crystal; system; method; remark; result
amorphous In-Ga-Zn oxide (In:Ga:Zn = 1:1:2); O atom (of those within 4 Å) whose 1s level changes most at an O vacancy (charge 0); r²SCAN with half a core hole; "such values missed their lab check; a learned potential made the glass; some sites may ionize in a larger cell; some sites aren't minima in HSE06; some sites include a lasting rearrangement of the glass"; "average defect-induced shift in the absorption onset of the O K edge, same atom with and without the defect, for the 3 absorbing sites bonded to 1 In, 1 Ga and 1 Zn -0.08 eV; average defect-induced shift in the absorption onset of the O K edge, same atom with and without the defect, for the 7 absorbing sites bonded to 1 In, 1 Ga and 2 Zn -0.16 eV; ΔE_onset at the O K absorption edge (same atom, with defect minus without), mean over the 3 sites with 1 In + 3 Zn coordination -0.20 eV; O K-edge absorption centroid shift relative to the same atom without the defect, averaged over 32 sites -0.07 eV; defect-induced shift of the O K-edge XAS centroid for the same atom (lowest of 32 sites) -0.48 eV; O K-edge XANES centroid shift vs. the same atom without the defect (max of 32 sites) 0.66 eV"
In-Ga-Zn oxide (amorphous, 4:1:1 metal atomic ratio); "O atom (neighbours Zn at 1.91 Å (which has 4 O), In at 2.07 Å (5 O), In at 2.15 Å (4 O); 3.46 Å from the defect) at an O vacancy (charge 0; the missing O was bonded to 3 In and 1 Zn; nearest metals In at 1.9 Å, In at 2.2 Å, Zn at 2.5 Å, In at 2.6 Å and Ga at 3.2 Å)"; r²SCAN with a full core hole; "such values missed their lab check; a learned potential made the glass"; "O K-edge absorption onset shift relative to the same atom without the defect -0.82 eV; O K-edge absorption centroid shift relative to the same atom without the defect 0.31 eV"
amorphous Ga-Zn oxide (Ga:Zn = 1:2); "O atom (neighbours Ga at 1.87 Å (which has 4 O), Zn at 1.97 Å (4 O), Zn at 2.03 Å (4 O), Zn at 2.43 Å (5 O); 2.29 Å from the defect) at an O vacancy (charge +2; the missing O was bonded to 1 Ga and 2 Zn; nearest metals Zn at 2.0 Å, Ga at 2.0 Å, Zn at 2.2 Å, Ga at 3.2 Å and Zn at 3.2 Å)"; r²SCAN with a full core hole; "such values missed their lab check; a learned potential made the glass; includes a lasting rearrangement of the glass"; "O K-edge absorption onset shift relative to the same atom without the defect 0.07 eV; O K-edge absorption centroid shift relative to the same atom without the defect -0.74 eV"
amorphous GaZnO_x (Ga/Zn = 5/1); "O atom (of a hydroxyl; neighbours Ga at 1.87 Å (which has 4 O), Ga at 2.19 Å (5 O); H at 0.972 Å; 0.97 Å from the defect) at interstitial H (charge +1; as a hydroxyl; nearest metals Ga at 2.3 Å, Ga at 2.8 Å, Ga at 2.9 Å, Zn at 2.9 Å and Ga at 3.1 Å)"; r²SCAN with half a core hole; "such values missed their lab check; a learned potential made the glass"; "O K-edge absorption onset shift relative to the same atom without the defect 1.58 eV; O K-edge absorption centroid shift relative to the same atom without the defect 1.11 eV"
amorphous InGaO_x (In/Ga = 3/1); "O atom (of a hydroxyl; neighbours In at 2.13 Å (which has 6 O), Ga at 2.20 Å (5 O), In at 2.25 Å (6 O); H at 0.974 Å; 0.97 Å from the defect) at interstitial H (charge +1; as a hydroxyl; nearest metals Ga at 2.2 Å, In at 2.6 Å, In at 2.6 Å, In at 2.7 Å and In at 2.7 Å)"; LAK with a full core hole on r²SCAN geometries; "such values missed their lab check; a learned potential made the glass"; "O K-edge absorption onset shift relative to the same atom without the defect 2.07 eV; O K-edge absorption centroid shift relative to the same atom without the defect 1.19 eV"
In-Ga-Zn oxide (amorphous, 10:1:1 metal atomic ratio); "O atom (of a hydroxyl; neighbours Zn at 1.93 Å (which has 5 O), In at 2.08 Å (6 O); H at 0.996 Å; 1.0 Å from the defect) at interstitial H (charge +1; as a hydroxyl; nearest metals In at 2.6 Å, In at 2.6 Å, Zn at 2.7 Å, In at 2.8 Å and In at 3.3 Å)"; r²SCAN with a full core hole; "such values missed their lab check; a learned potential made the glass"; "O K-edge absorption onset shift relative to the same atom without the defect 2.08 eV; O K-edge absorption centroid shift relative to the same atom without the defect 1.58 eV"
amorphous InZnO_x (In/Zn = 2/1); "O atom (neighbours Zn at 1.92 Å (which has 4 O), In at 2.05 Å (5 O), In at 2.12 Å (5 O); 2.5 Å from the defect) at an O vacancy (charge +2; the missing O was bonded to 3 In and 1 Zn; nearest metals In at 2.3 Å, In at 2.5 Å, In at 2.6 Å, In at 2.8 Å and Zn at 2.9 Å)"; LAK with a full core hole on r²SCAN geometries; "such values missed their lab check; a learned potential made the glass; includes a lasting rearrangement of the glass"; "O K-edge absorption onset shift relative to the same atom without the defect -0.34 eV; O K-edge absorption centroid shift relative to the same atom without the defect -0.01 eV"
In-Ga-Zn oxide (amorphous, 3:2:1 metal atomic ratio); "O atom (neighbours Ga at 1.93 Å (which has 4 O), Zn at 1.97 Å (4 O), Ga at 2.00 Å (4 O), In at 2.21 Å (5 O); 2.47 Å from the defect) at an O vacancy (charge +2; the missing O was bonded to 2 In, 1 Ga and 1 Zn; nearest metals Ga at 2.0 Å, In at 2.1 Å, Zn at 2.2 Å, In at 2.2 Å and In at 3.4 Å)"; LAK with a full core hole on r²SCAN geometries; "such values missed their lab check; a learned potential made the glass"; "O K-edge absorption onset shift relative to the same atom without the defect 0.25 eV; O K-edge absorption centroid shift relative to the same atom without the defect -0.11 eV"